DFT results

Ni5Al3 (space group No. 65), Ni-rich by 0.2 at.%, lattice parameter a smaller than b by RPBE + dilute-defect thermodynamics (remark: the same calculation in r2SCAN missed its lab check on diffusion in compounds; a lower form of the defect may exist) → effective activation energy for diffusion along c via the Ni antisite-vacancy pair at 300 °C (formation + migration) 2.47 eV